Formula & Case & Method & H-Ga separation at the saddle point (bond formed in the reaction) [Å] & Si-F separation at the saddle point (bond formed in the reaction) [Å] & Si-H separation at the saddle point (bond broken in the reaction) [Å] & F-Ga separation at the saddle point (bond broken in the reaction) [Å] & ω$_{imag}$ at the TS, lower bound on its absolute value [cm^-1] \\
\hline
GaF3(01-12) at its fivefold site & ligand transfer F* + SiHCl(CH3)2 → H* + SiFCl(CH3)2, which hands H to a top Ga atom (originally bonded to 5 F), 2.01 nm² cell & r2SCAN+rVV10 & 1.71 & 2.12 & 1.67 & 2.04 & 121 \\